NbAuLi [Cmme] by WC -> theoretical electronic band gap 0.0 eV
Cd6MgTe7 [R3m] by DFT-PBEsol -> Debye temperature from elastic constants 162.6 K